Calculated properties

r²SCAN predicts that an extra Cl atom in amorphous MoN (in one cell, at the most stable site, with nearby atoms Mo 2.45, Mo 2.46, Mo 2.52, Mo 2.63, N 2.67, N 2.67 Å away) (remark: a most stable site has a host atom moved to another place, and a lower one may have been missed; a learned potential made the glass) has a vibrational frequency of Cl in the fixed host (lowest of three modes) of 227 cm⁻¹, a vibrational frequency of Cl in the fixed host (middle of three modes) of 288 cm⁻¹ and a vibrational frequency of Cl in the fixed host (highest of three modes) of 331 cm⁻¹. rev-vdW-DF2 gives chlorine interstitial in the subsurface region of NiSi2(111) (Si-terminated) (2.0 Cl atoms/nm², most stable site up to 2.58 Å deep) (remark: a host atom moved far off its site; metastable, as a structure with a displaced host atom lies over 1 eV lower) a vibrational frequency of Cl in the fixed host (lowest of three modes) of 182 cm⁻¹, a vibrational frequency of Cl in the fixed host (middle of three modes) of 307 cm⁻¹ and a vibrational frequency of Cl in the fixed host (highest of three modes) of 359 cm⁻¹. rev-vdW-DF2 predicts that atomic Cl on the Ir(100) surface (1.7 Cl atoms/nm², most stable site) (remark: the real surface reconstructs, unlike this one) has a vibrational frequency of Cl in the fixed host (lowest of three modes) of 95 cm⁻¹, a vibrational frequency of Cl in the fixed host (middle of three modes) of 190 cm⁻¹ and a vibrational frequency of Cl in the fixed host (highest of three modes) of 269 cm⁻¹. rev-vdW-DF2 gives an interstitial Cl atom beneath the θ-CuAl2(001) surface with Al termination (1.4 Cl atoms/nm², most stable site 2.15 to 4.3 Å deep) (remark: metastable, as a structure with a displaced host atom lies lower) a vibrational frequency of Cl in the fixed host (lowest of three modes) of 158 cm⁻¹, a vibrational frequency of Cl in the fixed host (middle of three modes) of 170 cm⁻¹ and a vibrational frequency of Cl in the fixed host (highest of three modes) of 254 cm⁻¹. r²SCAN predicts that an excess chlorine atom in a-TaN (in one cell, at the most stable site, with nearby atoms Ta 2.45, Ta 2.53, N 2.58, N 2.74, Ta 2.75, N 2.76, Ta 2.78 Å away) (remark: a learned potential made the glass) has a vibrational frequency of Cl in the fixed host (lowest of three modes) of 227 cm⁻¹, a vibrational frequency of Cl in the fixed host (middle of three modes) of 251 cm⁻¹ and a vibrational frequency of Cl in the fixed host (highest of three modes) of 351 cm⁻¹. rev-vdW-DF2 gives Cl(ads) on the (Al,Rh)-terminated (110) face of RhAl (1.3 Cl atoms/nm², most stable site) a vibrational frequency of Cl in the fixed host (lowest of three modes) of 78 cm⁻¹, a vibrational frequency of Cl in the fixed host (middle of three modes) of 117 cm⁻¹ and a vibrational frequency of Cl in the fixed host (highest of three modes) of 218 cm⁻¹. r²SCAN gives an excess chlorine atom in a-Ti42Si8N50 (in one cell, at the most stable site, with nearby atoms Ti 2.45, Ti 2.47, Ti 2.49, N 2.73, N 2.75, N 2.77, Ti 3.01 Å away) (remark: a most stable site has a host atom moved to another place, and a lower one may have been missed; a learned potential made the glass) a vibrational frequency of Cl in the fixed host (lowest of three modes) of 211 cm⁻¹, a vibrational frequency of Cl in the fixed host (middle of three modes) of 261 cm⁻¹ and a vibrational frequency of Cl in the fixed host (highest of three modes) of 320 cm⁻¹. rev-vdW-DF2 predicts that atomic Cl on the Si-terminated C54-TiSi2(111) surface (axes a < b < c, 1.5 Cl atoms/nm², most stable site) (remark: the clean surface is partly reconstructed) has a vibrational frequency of Cl in the fixed host (lowest of three modes) of 93 cm⁻¹, a vibrational frequency of Cl in the fixed host (middle of three modes) of 112 cm⁻¹ and a vibrational frequency of Cl in the fixed host (highest of three modes) of 224 cm⁻¹. r²SCAN predicts that an excess chlorine atom in a-Ru50Ta50 (in one cell, at the most stable site, with nearby atoms Ta 2.48, Ru 2.49, Ta 2.49, Ta 2.51, Ta 2.59 Å away) (remark: a learned potential made the glass) has a vibrational frequency of Cl in the fixed host (lowest of three modes) of 191 cm⁻¹, a vibrational frequency of Cl in the fixed host (middle of three modes) of 280 cm⁻¹ and a vibrational frequency of Cl in the fixed host (highest of three modes) of 311 cm⁻¹.